Simulation summary

| Formula | System | Method | Remark | Adsorption energy E_ads before reaction (negative = exothermic) [eV] | Reaction energy from separated reactants to product at the most favorable site found [eV] |
|---|---|---|---|---|---|
| bare Si(100), with buckled dimers (p(2×2)) | etch step PF3(g) → F (on 1 Si) + PF2 (on 1 Si) (PF3 breaking its P-F bond), 1.18 nm² cell | HSE06-D3(BJ)//r2SCAN+rVV10 | not checked against measurements | -0.99 | -1.91 |